First-principles data

With rev-vdW-DF2//r²SCAN+rVV10, we obtain for the reaction Zr* + 4 F* + 3 H(Me2amd)(g) → Zr vacancy + ZrF(Me2amd)3(g) + 3 HF(g) (Me2amd = N,N'-dimethylacetamidinate) at a top Zr atom (originally bonded to 6 F; already out on the surface, 6.4 Å from its lattice site) on ZrO2(-111) (monoclinic, fluorinated surface, 18.0 F/nm²) (in a rebuilt form of the surface, 1.33 nm² cell) (remark: r2SCAN+rVV10 missed its lab check on which materials etch; the surface has many rebuilt forms, and lower ones may exist; the surface is metastable, as it has a lower form) an overall reaction energy per atom removed of 3.49 eV.
With r²SCAN+rVV10, we obtain for the etch step (*O)3Si(OCH3) + HCl(g) → (*O)2SiCl(OCH3) + *OH (HCl breaking the Si-O back bond) on α-cristobalite SiO2(101) with 4.9 OCH3 per nm² (1.63 nm² cell) (remark: charges from the smooth valence density) a Bader charge of the reacting Si atom at the transition state of 3.16 e, a Bader charge of the reacting O atom at the transition state of -1.52 e, a Bader charge of the reacting Cl atom at the transition state of -0.75 e and a Bader charge of the reacting H atom at the transition state of 0.69 e.
Calculations on AlMe2(OiPr) adsorbed on fluorinated bixbyite Y2O3(111), with 3.1 bridging F per nm² (coverage 0.52 per nm², intact) with r²SCAN+rVV10 yield a shortest bond from adsorbate O to surface Y of 2.34 Å, a shortest bond from adsorbate Al to surface O of 1.80 Å, a largest change in Al-O bond length on adsorption of 0.128 Å and a largest change in Al-C bond length on adsorption of 0.038 Å.
Calculations on the band of the W-F stretch of F bonded to W (the 2nd highest in wavenumber of 3 such; one mode per cell) at the reacting site before the step O-WF5* + H2O → O-WF4(OH)* + HF (earlier: WF6 binds at O-H and loses F as HF) on amorphous InGaZnO4 slab bearing 6.9 OH per square nanometer of surface (1.2 nm² cell) with PBEsol (remark: one small patch, and a learned potential made the glass) yield a mean length of the stretching bonds of 1.904 Å.
With r2SCAN, we obtain for Pt2Si [I4/mmm, no. 139] (in tension along [100], other stresses relaxed) a distance between the Pt-Si neighbours that the load stretches most (at 9.4% tensile strain) of 2.589 Å and a distance between the Pt-Si neighbours that the load stretches most (at 9.7% tensile strain) of 2.590 Å.
Calculations on gaseous AlCl3(PH3) (name: trichloro(phosphine)aluminium) with G0W0@ωB97X-D3(BJ)//ωB97X-D3(BJ) (remark: not checked against measurements) yield a binding energy of occupied level 8 (counted from the highest, with levels of like energy grouped) of 23.1 eV, a binding energy of occupied level 9 (counted from the highest, with levels of like energy grouped) of 24.5 eV and a binding energy of occupied level 10 (counted from the highest, with levels of like energy grouped) of 24.9 eV.
With HSE06 on r²SCAN geometries, we obtain for an In atom (neighbours O at 2.09, 2.16, 2.16, 2.31 and 2.57 Å; nearest metal Ga at 3.18 Å; 2.05 Å from the defect) with the most spin in its sphere at an O vacancy with one H 3.6 Å away (charge 0; as H on metal; the missing O was bonded to 1 In, 1 Ga and 2 Zn; the metals nearest to the vacant site are In at 2.0 Å, In at 2.0 Å, Zn at 2.1 Å, Ga at 2.6 Å and Zn at 3.3 Å) in amorphous 1:1:2 indium-gallium-zinc oxide (remark: not checked against measurements; a learned potential made the glass; it may ionize in a larger cell; this method's Ga and In couplings were 30 to 70% too small in two measured radicals; the isotropic part lacks core polarization; this form is never the stable one in HSE06) an isotropic ¹¹⁵In hyperfine coupling of 2199 MHz, a principal ¹¹⁵In hyperfine value (smallest in size) of 2145 MHz, a principal ¹¹⁵In hyperfine value (middle in size) of 2149 MHz and a principal ¹¹⁵In hyperfine value (largest in size) of 2304 MHz.
With r2SCAN, we obtain for La- and V-codoped o-HfO2 (Pca2₁), La at 3.12% and V at 3.12% of the cation sublattice (stress-free, one quasi-random Hf30LaVO64 cell, single domain, axis 1 the long one and 3 along the polarization as counted from fluorite) (remark: not checked against measurements) an elastic constant C11 of 285 GPa, an elastic constant C22 of 386 GPa, an elastic constant C33 of 378 GPa, an elastic constant C23 of 126 GPa, an elastic constant C13 of 81 GPa and an elastic constant C12 of 111 GPa.
With harmonic transition-state theory on optB88-vdW//rev-vdW-DF2, we obtain for HF* → F* + H* on Al/Ru-terminated RuAl(110) (remark: the same calculation in rev-vdW-DF2 missed its lab check on barriers) a log10 of the forward rate constant in s⁻¹ (200 °C) of 10.7, a log10 of the forward rate constant in s⁻¹ (300 °C) of 10.9, a log10 of the forward rate constant in s⁻¹ (400 °C) of 11.0, a log10 of the backward rate constant in s⁻¹ (300 °C, per site at unit coverages) of 0.1 and a log10 of the reaction probability per collision from the gas (300 °C) of -0.8.
With r2SCAN, we obtain for Fe replacing Ta in ferroelectric LiTaO3 [R3c, no. 161] a Bader charge of the Fe atom (defect charge -3) of 1.53 e.
Calculations on reacted H2S (split into SH (on La) and H (on O)) on hydroxylated (0001) surface of hexagonal La2O3 with 10.0 OH groups per nm² (coverage 0.83 per nm²) with r²SCAN on r²SCAN+rVV10 geometries (remark: one of several forms of this termination; the surface is metastable, as it has a lower form; other products may be lower) yield a shift of the vacuum level by the adsorbate (relative to the adsorbate-free surface) of 1.34 eV.
With r2SCAN, we obtain for Mg replacing Si next to F at an interstitial site in 4H-SiC (4H polytype, charge 0, Cs symmetry, atom: the defect's F, with 1 C and 1 Mg as neighbours) an on-site force constant (stiffest axis, with all other atoms held) of 41.1 eV/Å², an on-site force constant (middle axis, with all other atoms held) of 5.26 eV/Å² and an on-site force constant (softest axis, with all other atoms held) of 1.52 eV/Å².